First-principles data

crystal	case	functional	remark	result
amorphous HfO2 with 6.7×10¹⁴ OH/cm²	HfCl4 adsorbed on a full inhibitor layer of iodoethane (bound by EtI → C2H5* + I*; 1.7 per nm²), less one molecule per cell,, surface cell area 1.19 nm²	transition-state theory on rev-vdW-DF2//r²SCAN+rVV10	not checked against measurements; one patch of a glass that a learned potential made; with estimated vibrations	molecular desorption activation energy from the local Arrhenius slope at 250 °C 2.06 eV; log10 k_des (k_des in s⁻¹) for desorption of the intact molecule at 150 °C -6.4; log10 k_des (k_des in s⁻¹) for desorption of the intact molecule at 250 °C -1.7; log10 k_des (k_des in s⁻¹) for desorption of the intact molecule at 350 °C 1.5
amorphous SiO2 with 4.1×10¹⁴ OH/cm²	Mo(CO)6 adsorbed on a full inhibitor layer of benzotriazole (bound by benzotriazole + OH* → C6H4N3* + H2O; 2.1 per nm²), surface cell area 1.45 nm²	transition-state theory on rev-vdW-DF2//r²SCAN+rVV10	not checked against measurements; one patch of a glass that a learned potential made; the slab has a lower form; with estimated vibrations	molecular desorption activation energy from the local Arrhenius slope at 250 °C 0.47 eV; log10 k_des (k_des in s⁻¹) for desorption of the intact molecule at 150 °C 10.8; log10 k_des (k_des in s⁻¹) for desorption of the intact molecule at 250 °C 11.9; log10 k_des (k_des in s⁻¹) for desorption of the intact molecule at 350 °C 12.6
amorphous Al2O3 with 7.2 OH per nm²	CF3C2H4SH adsorbed, 1.11 nm² cell	transition-state theory on rev-vdW-DF2//r²SCAN+rVV10	not checked against measurements; one patch of a glass that a learned potential made; the slab has a lower form	molecular desorption activation energy from the local Arrhenius slope at 250 °C 0.73 eV; log10 k_des (k_des in s⁻¹) for desorption of the intact molecule at 150 °C 9.3; log10 k_des (k_des in s⁻¹) for desorption of the intact molecule at 250 °C 11.0; log10 k_des (k_des in s⁻¹) for desorption of the intact molecule at 350 °C 12.1; log10 k_des (k_des in s⁻¹) for desorption of the intact molecule at 450 °C 12.9
amorphous TiO2 with 4.1 OH per nm²	tetrakis(dimethylamido)molybdenum adsorbed, 1.46 nm² cell	transition-state theory on HSE06-D3(BJ)//r²SCAN+rVV10	not checked against measurements; an electron probably moves on adsorption; one patch of a glass that a learned potential made	molecular desorption activation energy from the local Arrhenius slope at 250 °C 2.31 eV; log10 k_des (k_des in s⁻¹) for desorption of the intact molecule at 150 °C -5.7; log10 k_des (k_des in s⁻¹) for desorption of the intact molecule at 250 °C -0.4; log10 k_des (k_des in s⁻¹) for desorption of the intact molecule at 350 °C 3.1; log10 k_des (k_des in s⁻¹) for desorption of the intact molecule at 450 °C 5.7
bare ruthenium(0001)	methoxo(methyl)bis(methylcyclopentadienyl)hafnium adsorbed on a full inhibitor layer of bis(dimethylamino)dimethylsilane (bound by SiMe2(NMe2)2 → SiC6H17N2* + ½ H2; 1.9 per nm²), less one molecule per cell,, surface cell area 1.57 nm²	transition-state theory on r²SCAN+rVV10	not checked against measurements; with estimated vibrations	molecular desorption activation energy from the local Arrhenius slope at 250 °C 1.57 eV; log10 of the prefactor of molecular desorption in s⁻¹ at 250 °C 21.4; log10 k_des (k_des in s⁻¹) for desorption of the intact molecule at 150 °C 2.7; log10 k_des (k_des in s⁻¹) for desorption of the intact molecule at 250 °C 6.3; log10 k_des (k_des in s⁻¹) for desorption of the intact molecule at 350 °C 8.7
a-Ta2O5 (4.7 OH/nm²) after the reaction O-H* + Ru(tmm)(CO)3 → O-Ru(CO)3(tmm·H)*	H2 adsorbed, surface cell area 1.27 nm²	transition-state theory on rev-vdW-DF2//r²SCAN+rVV10	not checked against measurements; one patch of a glass that a learned potential made; the slab has a lower form	molecular desorption activation energy from the local Arrhenius slope at 250 °C 0.17 eV; log10 k_des (k_des in s⁻¹) for desorption of the intact molecule at 150 °C 10.5; log10 k_des (k_des in s⁻¹) for desorption of the intact molecule at 250 °C 10.9; log10 k_des (k_des in s⁻¹) for desorption of the intact molecule at 350 °C 11.1; log10 k_des (k_des in s⁻¹) for desorption of the intact molecule at 450 °C 11.3
amorphous Si3N4 with surface densities of 4.3 NH2 and 4.3 NH per nm²	(dimethylamino)dimethyl(3,3,3-trifluoropropyl)silane adsorbed, surface cell area 1.16 nm²	transition-state theory on rev-vdW-DF2//r²SCAN+rVV10	not checked against measurements; one patch of a glass that a learned potential made; the slab has a lower form	molecular desorption activation energy from the local Arrhenius slope at 250 °C 0.65 eV; log10 k_des (k_des in s⁻¹) for desorption of the intact molecule at 150 °C 11.0; log10 k_des (k_des in s⁻¹) for desorption of the intact molecule at 250 °C 12.5
bare molybdenum(110)	MoO2Cl2 adsorbed on a full inhibitor layer of 2,2,6,6-tetramethyl-3,5-heptanedione (enol) (bound by Hthd → C11H19O2* + ½ H2; 1.3 per nm²), less one molecule per cell,, surface cell area 1.54 nm²	transition-state theory on rev-vdW-DF2//r²SCAN+rVV10	not checked against measurements; with estimated vibrations	molecular desorption activation energy from the local Arrhenius slope at 400 °C 4.33 eV; log10 k_des (k_des in s⁻¹) for desorption of the intact molecule at 250 °C -23.6; log10 k_des (k_des in s⁻¹) for desorption of the intact molecule at 400 °C -14.3; log10 k_des (k_des in s⁻¹) for desorption of the intact molecule at 550 °C -8.4
bare tungsten(110)	MoCl5 adsorbed on a full inhibitor layer of p-toluidine (bound by toluidine → C7H8N* + ½ H2; 2.0 per nm²), less one molecule per cell,, surface cell area 1.48 nm²	transition-state theory on rev-vdW-DF2//r²SCAN+rVV10	not checked against measurements; with estimated vibrations	molecular desorption activation energy from the local Arrhenius slope at 400 °C 6.99 eV; log10 k_des (k_des in s⁻¹) for desorption of the intact molecule at 250 °C -48.7; log10 k_des (k_des in s⁻¹) for desorption of the intact molecule at 400 °C -33.7; log10 k_des (k_des in s⁻¹) for desorption of the intact molecule at 550 °C -24.2
bare copper(111)	RuO4 adsorbed on a full inhibitor layer of methanethiol (bound by MeSH → CH3S* + ½ H2; 6.1 per nm²), less one molecule per cell,, surface cell area 1.48 nm²	transition-state theory on optB88-vdW//r²SCAN+rVV10	not checked against measurements; the inhibitors move aside, over an unknown barrier; with estimated vibrations	molecular desorption activation energy from the local Arrhenius slope at 250 °C 2.38 eV; log10 k_des (k_des in s⁻¹) for desorption of the intact molecule at 150 °C -11.3; log10 k_des (k_des in s⁻¹) for desorption of the intact molecule at 250 °C -5.9; log10 k_des (k_des in s⁻¹) for desorption of the intact molecule at 350 °C -2.2
bare TiN(100)	MoF6 adsorbed on a full inhibitor layer of acetic acid (bound by AcOH → C2H3O2* + ½ H2; 5.6 per nm²), less one molecule per cell,, 1.78 nm² cell	transition-state theory on r²SCAN+rVV10	not checked against measurements; with estimated vibrations	molecular desorption activation energy from the local Arrhenius slope at 400 °C 3.89 eV; log10 of the prefactor of molecular desorption in s⁻¹ at 400 °C 17.8; log10 k_des (k_des in s⁻¹) for desorption of the intact molecule at 250 °C -19.7; log10 k_des (k_des in s⁻¹) for desorption of the intact molecule at 400 °C -11.3; log10 k_des (k_des in s⁻¹) for desorption of the intact molecule at 550 °C -6.0